DFT results

Within DFT-r2SCAN, LaGe2SbTe5 (P3m1) (remark: doubtful: it includes the strain energy of another functional's geometry) is found to have a heat of formation of -0.49 eV per atom.